Computed values

Formula  Space group  System  Functional  Work function φ [eV]
YNb2Al4 intermetallic  I4/mmm  (301) face  DFT-r2SCAN  3.83